Computed values

According to LDA, TiV2SiC4 [P3m1] (ε_[0001] = +1.5%, uniaxial) has an average volume per atom of 11.1 Å3/atom.